First-principles data

Crystal  Symmetry  System  Functional  Remark  Result  experimental value
tetragonal Ti3Hf2C2N3  I4/mmm, no. 139  biaxial ε_∥ = +0.8%, (001) plane  LAK  -  average volume per atom 11 Å3/atom  -
trigonal ordered W0.75Mo0.25S0.25Se1.75  P3m1, no. 156  biaxial ε_∥ = +2%, (0001) plane  GFN1-xTB (tight binding)  -  hole effective mass m_h* harmonically averaged over directions 0.713 m0; strain energy 8.712 meV per atom; mean in-plane stress (negative in compression) 3.608 GPa  -
rhombohedral Ag4LiF5  R-3m, no. 166  -  PBEsol  -  average volume per atom 12 Å3/atom  -
tetragonal ordered In0.5Al0.5P  P-4m2, no. 115  -  PBEsol+D3(BJ)  -  E_form -0.3 eV atom⁻¹  -
rhombohedral ordered Ge0.625Si0.375  R3m, no. 160  uniaxial [0001] strain of +2.25%  B3PW91  -  computed minimum direct energy gap 1.822 eV  -
orthorhombic LaMoSb3  Pbcm, no. 57  -  r2SCAN  doubtful: it includes the strain energy of another functional's geometry  E_form -0.6 eV atom⁻¹  -
ε-iron monosilicide  -  -  PBE  -  computed energy band gap 0.2 eV  band gap = 0.06 eV (B20, approximate value)
orthorhombic ScYAl2O6  Imm2, no. 44  -  r2SCAN  -  electron band mass 1.46 m0  -